DFT results

| Compound | Symmetry | System | Method | Remark | Result | measured |
|---|---|---|---|---|---|---|
| (112̄0) PdNa₂C₂ surface | #164 | 8.9 Å film | r²SCAN | - | surface energy 0.49 J/m2 | - |
| (112̄0) NbHfCN surface | #160 | 6.4 Å film | GGA-PBE | - | calculated band gap 0.00 eV | - |
| (010) Ta₂AsP surface | #44 | 3.4 Å film | GGA-PBE | - | electron affinity 4.74 eV | - |
| InNi₂Sc₂ | #127 | - | GGA-PBE | doubtful: it includes the strain energy of another functional's geometry | formation energy -0.52 eV/atom | - |
| W₂Se₃S | #8 | 2D slab, 2 layers | HSE06@PBE | - | calculated smallest direct gap 1.786 eV | - |
| (110) CdMgSe₂ surface | #122 | 12.7 Å film | PBE0@PBE | - | ionization potential 7.02 eV | - |
| HfNi2Si2 | I4/mmm | - | PW91 | - | density of states within about 0.2 eV of the Fermi level 0.515 states/eV per atom | - |
| (112̄0) SnGe₂Se₃ surface | #156 | 6.0 Å film | HSE | - | calculated band gap 0.74 eV | - |
| (112̄0) HfCaNP surface | #160 | 5.3 Å film | GGA-PBE | - | mean distance to the nearest neighbour 2.262 Å; distance between the film's outermost nuclei 5.022 Å; shortest distance between two atoms 2.062 Å | - |
| InSbSe3 | C2/m | sheet, 2 layers | MACE-MPA-0+D3(BJ) (machine-learned potential) | - | cleavage energy 0.30 J/m2 | - |
| BiSbSe₃ | #160 | 2D slab, 1 layer | PBE+D3 | doubtful: it includes the strain energy of another functional's geometry | formation energy -0.26 eV/atom | - |
| 4H-ZnS | P63mc | (11-20) surface, 5.8 Å film | HSE06@PBE | - | calculated smallest direct gap 3.743 eV | bulk ZnS (4H, P63mc): band gap = 3.85 eV |
| CrVO4 | I41md | - | GGA-PBE | - | lowest optical phonon at the zone centre (negative if imaginary) -134.2 cm⁻¹ | - |
| ZrHfGe₂S₂ | #99 | neutral V_Hf center, 24-atom cell | GGA-PBE | - | mean outward shift of the defect site's first shell of neighbours 0.009 Å; largest shift of a host atom 0.113 Å | - |
| Ti₂CTe₂ | #139 | - | LDA | - | density of states within about 0.2 eV of the Fermi level 0.794 states/eV per atom | - |
| CuNaBaO₂ | #15 | - | AM05 | - | calculated band gap 1.75 eV | - |
| ZrHf₃O₈ | #121 | neutral V_Hf center (site 2 of 2), 24-atom cell, from the pure elements | PET-OMat-S+D3(BJ) (machine-learned potential) | - | formation energy 16.74 eV | - |
| PdPtTe₄ | #10 | neutral Ptᵢ center, 24-atom cell, from the pure elements | GGA-PBEsol | - | formation energy 0.25 eV | - |
| (110) NiCoRu₂ surface | #47 | 6.3 Å film | r²SCAN | doubtful: it includes the strain energy of another functional's geometry | surface energy 2.23 J/m2 | - |
| Hf₂AlRbS₄O₂ | #65 | - | LDA | - | volume 19.7 Å³/atom | - |
| Mo4S4SeTe3 | P3m1 | neutral Li interstitial, 36-atom cell | PBE+D3(BJ) | doubtful | density of states within about 0.4 eV of the Fermi level 0.157 states/eV per atom | - |
| Si4H | - | sheet, with F for the outermost H | GGA-PBEsol | - | electron affinity 5.91 eV | - |
| zinc-blende SiGe | F-43m | - | GGA-PBE | - | bulk modulus 74 GPa | - |
| tetragonal LaC2 | I4/mmm | (110) surface, 5.6 Å film | GGA-PBE | - | surface energy 0.56 J/m2 | - |